Computed values

According to r2SCAN+D3(BJ), Cd3S2Te (I-4m2) has a bulk modulus of 55 GPa.
According to PET-OMat-S (machine-learned potential), cubic ZnCd3N (No. 221) has a bulk modulus of 56 GPa.
According to PBE+D3(BJ), alpha-CsCl (No. 221) has a bulk modulus of 17 GPa. In experiments on it, the bulk modulus is 17.12 GPa (CsCl structure, Murnaghan fit to 45 kbar, piston displacement compression).
According to optB88-vdW, trigonal BaBrI (No. 156) has a bulk modulus of 13 GPa.
At the PET-OMat-S (machine-learned potential) level, orthorhombic Mg5SSe3Te (No. 44) shows a bulk modulus of 44 GPa.
At the DFT-PBEsol level, monoclinic ordered Sc0.75Al0.25N (No. 6) shows a bulk modulus of 169 GPa.
According to PET-OMat-S (machine-learned potential), hexagonal ordered Ta0.5Nb0.5C (No. 187) has a bulk modulus of 228 GPa.
According to MACE-MPA-0 (machine-learned potential), MgZnO2 (Pmn21) has a bulk modulus of 126 GPa.